formula  space group  functional  remark  isotopically pure average lattice thermal conductivity at 300 K (r2SCAN, BTE) [W/mK]
Bi$_{10}$Te$_{3}$  R$\bar{3}$m, no. 166  r²SCAN+D4  without scattering by electrons; metallic, and in good metals electrons carry most of the heat; the lattice part leaves out scattering by electrons, so may be too high  1.54